Simulation summary

compound	space group	system	functional	remark	result
trigonal Sr3SeS2	P-3m1	mobile holes (h⁺)	r²SCAN + SOC	-	Seebeck coefficient at 600 K (doping 1e+18 per cm³) 612 μV/K; Seebeck coefficient at 600 K (doping 1e+19 per cm³) 416 μV/K; Seebeck coefficient at 600 K (doping 1e+20 per cm³) 231 μV/K; Seebeck coefficient at 600 K (doping 1e+21 per cm³) 92 μV/K
SrTiGe2O7	C2	electrons	r²SCAN + SOC	The electrons are so heavy that they may hop rather than move in bands, which the calculation assumes	Seebeck coefficient at 600 K (doping 1e+18 per cm³) -801 μV/K; Seebeck coefficient at 600 K (doping 1e+19 per cm³) -603 μV/K; Seebeck coefficient at 600 K (doping 1e+20 per cm³) -404 μV/K; Seebeck coefficient at 600 K (doping 1e+21 per cm³) -202 μV/K
Sr5SnSe6	C2/m	holes	HSE06 + SOC	-	Seebeck coefficient at 600 K (doping 1e+18 per cm³) 733 μV/K; Seebeck coefficient at 600 K (doping 1e+19 per cm³) 534 μV/K; Seebeck coefficient at 600 K (doping 1e+20 per cm³) 336 μV/K; Seebeck coefficient at 600 K (doping 1e+21 per cm³) 134 μV/K
black phosphorus	-	n-type carriers	HSE06 + SOC	-	Seebeck coefficient at 600 K (doping 1e+18 per cm³) -412 μV/K; Seebeck coefficient at 600 K (doping 1e+19 per cm³) -301 μV/K; Seebeck coefficient at 600 K (doping 1e+20 per cm³) -168 μV/K; Seebeck coefficient at 600 K (doping 1e+21 per cm³) -75 μV/K
cubic BaGe2S5	Fd-3m	mobile holes (h⁺)	HSE06 + SOC	-	Seebeck coefficient at 600 K (doping 1e+18 per cm³) 691 μV/K; Seebeck coefficient at 600 K (doping 1e+19 per cm³) 493 μV/K; Seebeck coefficient at 600 K (doping 1e+20 per cm³) 296 μV/K; Seebeck coefficient at 600 K (doping 1e+21 per cm³) 114 μV/K
orthorhombic Sr2MgSb2	Cmc21	n-type carriers	HSE06 + SOC	-	Seebeck coefficient at 600 K (doping 1e+18 per cm³) -466 μV/K; Seebeck coefficient at 600 K (doping 1e+19 per cm³) -272 μV/K; Seebeck coefficient at 600 K (doping 1e+20 per cm³) -107 μV/K
tetragonal TbIrSi3	I4mm	n-type carriers	r²SCAN + SOC	The undoped crystal's own electrons and holes change the coefficient by 10 μV/K or more up to 10²¹ per cm³ at 300 K, up to 10²¹ at 600 K and up to 10²¹ at 900 K, and the second set's often at heavier doping and lower temperature too. Those values, of which some even have their sign reversed, hang on the overlap, and on giving electrons and holes the same relaxation time. In the DFT code and without spin-orbit coupling, HSE06 gives these bands no gap	Seebeck coefficient at 600 K (doping 1e+18 per cm³) 4 μV/K; Seebeck coefficient at 600 K (doping 1e+19 per cm³) 4 μV/K; Seebeck coefficient at 600 K (doping 1e+20 per cm³) 3 μV/K; Seebeck coefficient at 600 K (doping 1e+21 per cm³) 2 μV/K
Sr2CaSnSe4	P2/m	holes	HSE06 + SOC	-	Seebeck coefficient at 600 K (doping 1e+18 per cm³) 618 μV/K; Seebeck coefficient at 600 K (doping 1e+19 per cm³) 421 μV/K; Seebeck coefficient at 600 K (doping 1e+20 per cm³) 242 μV/K; Seebeck coefficient at 600 K (doping 1e+21 per cm³) 113 μV/K
monoclinic Bi2Sn4Se7	C2/m	n-type carriers	r²SCAN + SOC	The undoped crystal's own electrons and holes change the coefficient by 10 μV/K or more up to 10²⁰ per cm³ at 300 K, up to 10²⁰ at 600 K and up to 10²¹ at 900 K, and the second set's often at heavier doping and lower temperature too. Those values hang on the overlap, and on giving electrons and holes the same relaxation time. r2SCAN can close a real gap. HSE06 gives these bands no gap	Seebeck coefficient at 600 K (doping 1e+18 per cm³) -49 μV/K; Seebeck coefficient at 600 K (doping 1e+19 per cm³) -52 μV/K; Seebeck coefficient at 600 K (doping 1e+20 per cm³) -74 μV/K; Seebeck coefficient at 600 K (doping 1e+21 per cm³) -40 μV/K
Rb2PO3F	Pnma	holes	HSE06 + SOC	The holes are so heavy that they may hop rather than move in bands, which the calculation assumes	Seebeck coefficient at 600 K (doping 1e+18 per cm³) 772 μV/K; Seebeck coefficient at 600 K (doping 1e+19 per cm³) 573 μV/K; Seebeck coefficient at 600 K (doping 1e+20 per cm³) 375 μV/K; Seebeck coefficient at 600 K (doping 1e+21 per cm³) 175 μV/K
BaSn	Cmcm	holes	r²SCAN + SOC	The undoped crystal's own electrons and holes change the coefficient by 10 μV/K or more up to 10²⁰ per cm³ at 300 K, up to 10²⁰ at 600 K and up to 10²¹ at 900 K, and the second set's often at heavier doping and lower temperature too. Those values, of which some even have their sign reversed, hang on the overlap, and on giving electrons and holes the same relaxation time. r2SCAN can close a real gap. HSE06 gives these bands no gap	Seebeck coefficient at 600 K (doping 1e+18 per cm³) -8 μV/K; Seebeck coefficient at 600 K (doping 1e+19 per cm³) -8 μV/K; Seebeck coefficient at 600 K (doping 1e+20 per cm³) -5 μV/K; Seebeck coefficient at 600 K (doping 1e+21 per cm³) 11 μV/K
Mo2TeSe2S	P3m1	holes	HSE06 + SOC	-	Seebeck coefficient at 600 K (doping 1e+18 per cm³) 16 μV/K; Seebeck coefficient at 600 K (doping 1e+19 per cm³) 17 μV/K; Seebeck coefficient at 600 K (doping 1e+20 per cm³) 23 μV/K; Seebeck coefficient at 600 K (doping 1e+21 per cm³) 34 μV/K
T2-MgAl2C2	-	mobile holes (h⁺)	r²SCAN + SOC	-	Seebeck coefficient at 600 K (doping 1e+18 per cm³) 669 μV/K; Seebeck coefficient at 600 K (doping 1e+19 per cm³) 471 μV/K; Seebeck coefficient at 600 K (doping 1e+20 per cm³) 273 μV/K; Seebeck coefficient at 600 K (doping 1e+21 per cm³) 90 μV/K
hexagonal SrSnSi3O9	P-6c2	n-type carriers	HSE06 + SOC	-	Seebeck coefficient at 600 K (doping 1e+18 per cm³) -493 μV/K; Seebeck coefficient at 600 K (doping 1e+19 per cm³) -297 μV/K; Seebeck coefficient at 600 K (doping 1e+20 per cm³) -123 μV/K
RbBe2F5	C2	holes	HSE06 + SOC	The holes are so heavy that they may hop rather than move in bands, which the calculation assumes	Seebeck coefficient at 600 K (doping 1e+18 per cm³) 880 μV/K; Seebeck coefficient at 600 K (doping 1e+19 per cm³) 681 μV/K; Seebeck coefficient at 600 K (doping 1e+20 per cm³) 483 μV/K; Seebeck coefficient at 600 K (doping 1e+21 per cm³) 286 μV/K
tetragonal BaAl2Te4	P4/nbm	n-type carriers	r²SCAN + SOC	-	Seebeck coefficient at 600 K (doping 1e+18 per cm³) -444 μV/K; Seebeck coefficient at 600 K (doping 1e+19 per cm³) -252 μV/K; Seebeck coefficient at 600 K (doping 1e+20 per cm³) -108 μV/K